GGA-PBE predicts that CaIrSn$_3$ [P3$_1$21] has a heat of formation of -0.3 eV atom⁻¹.
r2SCAN+rVV10 predicts that Rb2ReCl6 [Fm-3m] has a heat of formation of -1.7 eV atom⁻¹.
r2SCAN+rVV10 gives Cs2HfBr6 [P-3m1] a heat of formation of -1.9 eV atom⁻¹. Experiment gives Cs2HfBr6 (Fm-3m) a formation enthalpy of -1793 kJ/mol (298 K).
GGA-PBE gives CsAu (cesium auride) [Fm$\bar{3}$m] a heat of formation of -0.3 eV atom⁻¹.
r²SCAN gives EuAu$_4$Cd$_2$ [I4/mmm] a heat of formation of -0.5 eV atom⁻¹.
r2SCAN+rVV10 gives Ba2AuSb [Fm-3m] a heat of formation of -1.1 eV atom⁻¹.
r²SCAN predicts that Ti$_2$Fe$_4$GaAs [P4/mmm] has a heat of formation of -0.2 eV atom⁻¹.
r2SCAN+rVV10 predicts that CsBaAsP$_6$ [P1] has a heat of formation of -0.6 eV atom⁻¹.